Simulation summary

ZrSi2 (Cmcm), C49 structure with c < a < b, shearing of (100) planes toward [001], other stresses fully relaxed; PBEsol (remark: not checked against measurements; in r2SCAN an instability sets in before the peak); engineering shear strain γ at the ideal shear strength: 24.5 %
Hf (P63/mmc), sheared along [-12-10] on (10-10), cell otherwise free to relax; r2SCAN (remark: not checked against measurements); engineering shear strain γ at the ideal shear strength: 11.2 %
AlAs (F-43m), sheared along [-1-12] on (111), cell otherwise free to relax; RPBE (remark: not checked against measurements; in r2SCAN an instability sets in before the peak); engineering shear strain γ at the ideal shear strength: 29.9 %
BaF2 (Fm-3m), CaF2-type, under pure shear stress on (001) along [100]; r2SCAN (remark: not checked against measurements; in r2SCAN an instability sets in before the peak); engineering shear strain γ at the ideal shear strength: 38.5 %
ZrN (Fm-3m), sheared along [1-10] on (110), cell otherwise free to relax; PBEsol (remark: not checked against measurements; in r2SCAN an instability sets in before the peak); engineering shear strain γ at the ideal shear strength: 17.5 %
GaSb (F-43m), sheared along [001] on (110), cell otherwise free to relax; r2SCAN (remark: not checked against measurements); engineering shear strain γ at the ideal shear strength: 29.5 %
CoAl (Pm-3m), sheared along [100] on (001), cell otherwise free to relax; PBEsol (remark: not checked against measurements); engineering shear strain γ at the ideal shear strength: 28 %
ZrC (Fm-3m), in shear on (111) along [11-2], other stresses relaxed; PBEsol (remark: not checked against measurements; in r2SCAN an instability sets in before the peak); engineering shear strain γ at the ideal shear strength: 42 %